Calculated properties

HfSnS2Se2 in Cm, -1.5% uniaxial strain along [001] / r²SCAN+D3(BJ) / strain energy per atom 1.633 meV atom⁻¹ / uniaxial stress σ (positive in tension) -1.470 GPa
GaAl2N3 in P-3m1, [0001]–[1-100] shear strain: +1.2% / rMS-RPBEl / strain energy per atom 0.619 meV atom⁻¹ / shear stress component 1.726 GPa
Mn2CoIn in F-43m, (111) in-plane biaxial strain of -1.5% / CHGNet 0.3.0 (machine-learned potential) (remark: not the ground state) / strain energy per atom 3.473 meV atom⁻¹ / average in-plane normal stress (+ tensile, − compressive) -2.598 GPa
ZrTi2Pt3Si3 in P3m1, (0001) in-plane biaxial strain of +2% / PET-OMat-S (machine-learned potential) / strain energy per atom 12.19 meV atom⁻¹ / average in-plane normal stress (+ tensile, − compressive) 5.402 GPa
Al6Si5 in R-3c, (0001) in-plane biaxial strain of -0.8% / DFT-PBEsol / strain energy per atom 1.196 meV atom⁻¹ / average in-plane normal stress (+ tensile, − compressive) -1.267 GPa
ordered Ge0.75Si0.25 in P3m1, +2% equibiaxial strain in (0001), other strain components zero / DFT-r2SCAN / strain energy per atom 10.27 meV atom⁻¹ / average in-plane normal stress (+ tensile, − compressive) 3.750 GPa
barium zirconate in I4/mcm, (001) in-plane biaxial strain of +1.5% / r²SCAN-L (remark: doubtful) / strain energy per atom 5.522 meV atom⁻¹ / average in-plane normal stress (+ tensile, − compressive) 4.505 GPa
In5NP2As2 in R3m, -2.4% equibiaxial strain in (0001), other strain components zero / r²SCAN+SOC / strain energy per atom 15.05 meV atom⁻¹ / average in-plane normal stress (+ tensile, − compressive) -4.285 GPa
Sn2Ge2SSe3 in R3m, +1.5% uniaxial strain along [11-20], other dimensions held / DFT-PBEsol (remark: doubtful: it relaxed to a cell whose proportions differ from the given one's by over 8%) / strain energy per atom 1.618 meV atom⁻¹ / uniaxial stress σ (positive in tension) 1.455 GPa
Zn2HfO4 in C2/m, +1% biaxial strain in the (010) plane, other dimensions held / MACE-MPA-0+D3(BJ) (machine-learned potential) / strain energy per atom 2.210 meV atom⁻¹ / average in-plane normal stress (+ tensile, − compressive) 2.760 GPa
B2NP in P-4m2, (001) in-plane biaxial strain of +2% / GFN1-xTB (tight binding) / strain energy per atom 10.14 meV atom⁻¹ / average in-plane normal stress (+ tensile, − compressive) 8.874 GPa
Nb3CuAu2Zn6 in Cmmm, -3.6% uniaxial strain parallel to [010] / vdW-DF2 (remark: doubtful) / strain energy per atom 3.038 meV atom⁻¹
Cd2HfO4 in C2/m, (001) in-plane biaxial strain of +1.5% / DFT-PBEsol / strain energy per atom 2.428 meV atom⁻¹ / average in-plane normal stress (+ tensile, − compressive) 1.860 GPa
Nb3Au2 in I4/mmm, -1.2% biaxial strain in the (001) plane / MACE-MPA-0 (machine-learned potential) / strain energy per atom 4.118 meV atom⁻¹ / average in-plane normal stress (+ tensile, − compressive) -2.972 GPa
Hf3PbO8 in Immm, -3% biaxial strain in the (001) plane / DFT-PBEsol / strain energy per atom 39.84 meV atom⁻¹ / average in-plane normal stress (+ tensile, − compressive) -17.64 GPa
ordered Rb2S0.5Se0.5 in P4/mmm, (001) in-plane biaxial strain of -1% / DFT-r2SCAN / strain energy per atom 0.779 meV atom⁻¹ / average in-plane normal stress (+ tensile, − compressive) -0.305 GPa